DFT results

Compound, Symmetry, Theory, E_form [eV per atom]
AgCuZn2Au2Si2Te8, P1, r²SCAN, -0.19